1. Na4CdAs2 (space group R-3m), (11-20) surface, 5.1 Å thick film: PBEsol valence band maximum below the vacuum level 3.2 eV
2. CaAuBiSe3 (space group P2_1/m), (010) surface, 4.0 Å thick film: PBEsol valence band maximum below the vacuum level 5.3 eV
3. Bi2Sb2Se3Te3, sulfur on the selenium site (SSe) (3-fold site) in a sheet, site fraction 1/6: optB86b-vdW (remark: doubtful) valence band maximum below the vacuum level 5.6 eV
4. RbZnP (space group P-6m2), (11-20) surface, 12.2 Å thick film: PBEsol valence band maximum below the vacuum level 3.5 eV